{"formula": "P + Br system (two neutral atoms in free space)", "case": "lowest state found, referenced to the free atoms", "xc": "scalar-relativistic MP2", "remark": "not checked against measurements", "interaction potential at an internuclear distance of 1.6 Å [eV]": 4.027, "interaction potential at an internuclear distance of 1.8 Å [eV]": -0.788, "interaction potential at an internuclear distance of 2 Å [eV]": -2.443}
{"formula": "an isolated pair of neutral Ne and In atoms", "case": "lowest electronic state found, relative to the separate atoms", "xc": "scalar-relativistic Hartree-Fock", "remark": "not checked against measurements", "interaction potential at an internuclear distance of 1.8 Å [eV]": 3.119, "interaction potential at an internuclear distance of 2 Å [eV]": 1.614, "interaction potential at an internuclear distance of 2.2 Å [eV]": 0.883, "interaction potential at an internuclear distance of 2.4 Å [eV]": 0.498, "interaction potential at an internuclear distance of 2.6 Å [eV]": 0.284, "interaction potential at an internuclear distance of 2.8 Å [eV]": 0.162}
{"formula": "S + Cd system (two neutral atoms in free space)", "case": "lowest state found, referenced to the free atoms", "xc": "scalar-relativistic r2SCAN", "remark": "not checked against measurements", "interaction potential at an internuclear distance of 1.2 Å [eV]": 45.98, "interaction potential at an internuclear distance of 1.3 Å [eV]": 29.81, "interaction potential at an internuclear distance of 1.4 Å [eV]": 19.03, "interaction potential at an internuclear distance of 1.5 Å [eV]": 11.74, "interaction potential at an internuclear distance of 1.6 Å [eV]": 6.822, "interaction potential at an internuclear distance of 1.8 Å [eV]": 1.420}
{"formula": "Cl + Sr system (two neutral atoms in free space)", "case": "lowest state found, referenced to the free atoms", "xc": "scalar-relativistic PBE0", "remark": "not checked against measurements", "interaction potential at an internuclear distance of 1.1 Å [eV]": 86.20, "interaction potential at an internuclear distance of 1.2 Å [eV]": 58.65, "interaction potential at an internuclear distance of 1.3 Å [eV]": 40.23, "interaction potential at an internuclear distance of 1.4 Å [eV]": 27.55, "interaction potential at an internuclear distance of 1.5 Å [eV]": 18.19, "interaction potential at an internuclear distance of 1.6 Å [eV]": 11.38}
{"formula": "an isolated pair of neutral Rh and Te atoms", "case": "lowest electronic state found, relative to the separate atoms", "xc": "scalar-relativistic Hartree-Fock", "remark": "not checked against measurements", "interaction potential at an internuclear distance of 0.35 Å [eV]": 8894.4, "interaction potential at an internuclear distance of 0.4 Å [eV]": 6143.8, "interaction potential at an internuclear distance of 0.45 Å [eV]": 4445.4, "interaction potential at an internuclear distance of 0.5 Å [eV]": 3313.5, "interaction potential at an internuclear distance of 0.6 Å [eV]": 1895.0, "interaction potential at an internuclear distance of 0.7 Å [eV]": 1092.3}
{"formula": "an isolated pair of neutral Xe atoms", "case": "lowest electronic state found, relative to the separate atoms", "xc": "scalar-relativistic LDA", "remark": "the same calculation in r2SCAN missed its lab check on noble gases' repulsion below 80 eV", "interaction potential at an internuclear distance of 0.8 Å [eV]": 815.9, "interaction potential at an internuclear distance of 0.9 Å [eV]": 531.2, "interaction potential at an internuclear distance of 1 Å [eV]": 352.9, "interaction potential at an internuclear distance of 1.1 Å [eV]": 242.2, "interaction potential at an internuclear distance of 1.2 Å [eV]": 171.2, "interaction potential at an internuclear distance of 1.3 Å [eV]": 123.5}
{"formula": "Te + Hf system (two neutral atoms in free space)", "case": "lowest state found, referenced to the free atoms", "xc": "scalar-relativistic ωB97M-V", "remark": "not checked against measurements", "interaction potential at an internuclear distance of 0.4 Å [eV]": 8200.7, "interaction potential at an internuclear distance of 0.45 Å [eV]": 5643.5, "interaction potential at an internuclear distance of 0.5 Å [eV]": 4008.2, "interaction potential at an internuclear distance of 0.6 Å [eV]": 2176.9, "interaction potential at an internuclear distance of 0.7 Å [eV]": 1244.1, "interaction potential at an internuclear distance of 0.8 Å [eV]": 733.4}
{"formula": "Ru + Tl system (two neutral atoms in free space)", "case": "lowest state found, referenced to the free atoms", "xc": "scalar-relativistic MP2", "remark": "not checked against measurements; lacks spin-orbit coupling, which matters here", "interaction potential at an internuclear distance of 1.1 Å [eV]": 185.8, "interaction potential at an internuclear distance of 1.2 Å [eV]": 121.8, "interaction potential at an internuclear distance of 1.3 Å [eV]": 80.03, "interaction potential at an internuclear distance of 1.4 Å [eV]": 52.21, "interaction potential at an internuclear distance of 2 Å [eV]": 1.715, "interaction potential at an internuclear distance of 2.2 Å [eV]": -1.141}
{"formula": "F + La system (two neutral atoms in free space)", "case": "lowest state found, referenced to the free atoms", "xc": "scalar-relativistic CCSD(T)", "remark": "not checked against measurements; the basis may hold a barely bound electron too tightly", "interaction potential at an internuclear distance of 0.35 Å [eV]": 2548.8}
{"formula": "Cu + Ta system (two neutral atoms in free space)", "case": "lowest state found, referenced to the free atoms", "xc": "scalar-relativistic MP2", "remark": "not checked against measurements", "interaction potential at an internuclear distance of 0.8 Å [eV]": 405.9, "interaction potential at an internuclear distance of 0.9 Å [eV]": 236.3}
{"formula": "Ne + Y system (two neutral atoms in free space)", "case": "lowest state found, referenced to the free atoms", "xc": "scalar-relativistic CCSD(T)", "remark": "not checked against measurements", "interaction potential at an internuclear distance of 0.3 Å [eV]": 3079.9, "interaction potential at an internuclear distance of 0.35 Å [eV]": 2098.2, "interaction potential at an internuclear distance of 0.4 Å [eV]": 1486.2, "interaction potential at an internuclear distance of 0.45 Å [eV]": 1089.8, "interaction potential at an internuclear distance of 0.5 Å [eV]": 819.4, "interaction potential at an internuclear distance of 0.6 Å [eV]": 472.8}
{"formula": "O + Kr system (two neutral atoms in free space)", "case": "lowest state found, referenced to the free atoms", "xc": "scalar-relativistic r2SCAN", "remark": "not checked against measurements", "interaction potential at an internuclear distance of 2.8 Å [eV]": -0.009}
{"formula": "Kr + Cs system (two neutral atoms in free space)", "case": "lowest state found, referenced to the free atoms", "xc": "scalar-relativistic Hartree-Fock", "remark": "not checked against measurements", "interaction potential at an internuclear distance of 3.5 Å [eV]": 0.215, "interaction potential at an internuclear distance of 3.75 Å [eV]": 0.136}
{"formula": "Kr + Bi system (two neutral atoms in free space)", "case": "lowest state found, referenced to the free atoms", "xc": "scalar-relativistic LDA", "remark": "not checked against measurements; lacks spin-orbit coupling, which matters here", "interaction potential at an internuclear distance of 1.8 Å [eV]": 13.56, "interaction potential at an internuclear distance of 2 Å [eV]": 6.553, "interaction potential at an internuclear distance of 2.2 Å [eV]": 3.218, "interaction potential at an internuclear distance of 2.4 Å [eV]": 1.701, "interaction potential at an internuclear distance of 2.6 Å [eV]": 1.079, "interaction potential at an internuclear distance of 2.8 Å [eV]": 0.615}
{"formula": "Be + Al system (two neutral atoms in free space)", "case": "lowest state found, referenced to the free atoms", "xc": "scalar-relativistic r2SCAN", "remark": "not checked against measurements", "interaction potential at an internuclear distance of 0.6 Å [eV]": 107.2, "interaction potential at an internuclear distance of 0.7 Å [eV]": 66.60, "interaction potential at an internuclear distance of 0.8 Å [eV]": 43.96, "interaction potential at an internuclear distance of 0.9 Å [eV]": 30.56, "interaction potential at an internuclear distance of 1 Å [eV]": 21.99, "interaction potential at an internuclear distance of 1.1 Å [eV]": 16.03}
{"formula": "N + Ta system (two neutral atoms in free space)", "case": "lowest state found, referenced to the free atoms", "xc": "scalar-relativistic MP2", "remark": "not checked against measurements", "interaction potential at an internuclear distance of 0.2 Å [eV]": 8078.8, "interaction potential at an internuclear distance of 0.25 Å [eV]": 4922.2, "interaction potential at an internuclear distance of 0.3 Å [eV]": 3201.8, "interaction potential at an internuclear distance of 0.35 Å [eV]": 2148.4, "interaction potential at an internuclear distance of 0.4 Å [eV]": 1477.8, "interaction potential at an internuclear distance of 0.45 Å [eV]": 1045.3}
{"formula": "V + Cr system (two neutral atoms in free space)", "case": "lowest state found, referenced to the free atoms", "xc": "scalar-relativistic CCSD(T)", "remark": "not checked against measurements", "interaction potential at an internuclear distance of 1.2 Å [eV]": 12.49, "interaction potential at an internuclear distance of 1.8 Å [eV]": -1.016}
{"formula": "Na + Fe system (two neutral atoms in free space)", "case": "lowest state found, referenced to the free atoms", "xc": "scalar-relativistic PBE0", "remark": "not checked against measurements", "interaction potential at an internuclear distance of 0.15 Å [eV]": 9825.3, "interaction potential at an internuclear distance of 0.2 Å [eV]": 5587.0, "interaction potential at an internuclear distance of 0.25 Å [eV]": 3510.2, "interaction potential at an internuclear distance of 0.3 Å [eV]": 2378.2, "interaction potential at an internuclear distance of 0.35 Å [eV]": 1620.6, "interaction potential at an internuclear distance of 0.4 Å [eV]": 1114.1}
{"formula": "an isolated pair of neutral Be and Kr atoms", "case": "lowest electronic state found, relative to the separate atoms", "xc": "scalar-relativistic MP2", "remark": "not checked against measurements", "interaction potential at an internuclear distance of 2.4 Å [eV]": 0.726, "interaction potential at an internuclear distance of 2.6 Å [eV]": 0.462, "interaction potential at an internuclear distance of 2.8 Å [eV]": 0.281, "interaction potential at an internuclear distance of 3 Å [eV]": 0.161, "interaction potential at an internuclear distance of 3.25 Å [eV]": 0.071, "interaction potential at an internuclear distance of 3.5 Å [eV]": 0.025}
{"formula": "Ru + W system (two neutral atoms in free space)", "case": "lowest state found, referenced to the free atoms", "xc": "scalar-relativistic r2SCAN", "remark": "not checked against measurements", "interaction potential at an internuclear distance of 0.35 Å [eV]": 10809.6, "interaction potential at an internuclear distance of 0.4 Å [eV]": 7394.5, "interaction potential at an internuclear distance of 0.45 Å [eV]": 5142.2, "interaction potential at an internuclear distance of 0.5 Å [eV]": 3616.7, "interaction potential at an internuclear distance of 0.6 Å [eV]": 1926.1, "interaction potential at an internuclear distance of 0.7 Å [eV]": 1096.0}
{"formula": "Kr + Ag system (two neutral atoms in free space)", "case": "lowest state found, referenced to the free atoms", "xc": "scalar-relativistic CCSD(T)", "remark": "not checked against measurements; less sure, as one determinant describes the pair poorly", "interaction potential at an internuclear distance of 0.6 Å [eV]": 1392.2}
{"formula": "Ni + Sn system (two neutral atoms in free space)", "case": "lowest state found, referenced to the free atoms", "xc": "scalar-relativistic Hartree-Fock", "remark": "not checked against measurements", "interaction potential at an internuclear distance of 0.7 Å [eV]": 649.4, "interaction potential at an internuclear distance of 0.8 Å [eV]": 399.8, "interaction potential at an internuclear distance of 0.9 Å [eV]": 253.8, "interaction potential at an internuclear distance of 1 Å [eV]": 163.4, "interaction potential at an internuclear distance of 1.1 Å [eV]": 103.8, "interaction potential at an internuclear distance of 1.2 Å [eV]": 66.21}
{"formula": "Ir + Pb system (two neutral atoms in free space)", "case": "lowest state found, referenced to the free atoms", "xc": "scalar-relativistic PBE0", "remark": "not checked against measurements; lacks spin-orbit coupling, which matters here", "interaction potential at an internuclear distance of 2 Å [eV]": 0.481, "interaction potential at an internuclear distance of 2.2 Å [eV]": -2.547, "interaction potential at an internuclear distance of 2.4 Å [eV]": -3.348}
{"formula": "Ga + Lu system (two neutral atoms in free space)", "case": "lowest state found, referenced to the free atoms", "xc": "scalar-relativistic CCSD(T)", "remark": "not checked against measurements", "interaction potential at an internuclear distance of 1.6 Å [eV]": 13.35, "interaction potential at an internuclear distance of 2 Å [eV]": 1.904, "interaction potential at an internuclear distance of 2.2 Å [eV]": -0.203, "interaction potential at an internuclear distance of 2.4 Å [eV]": -1.195}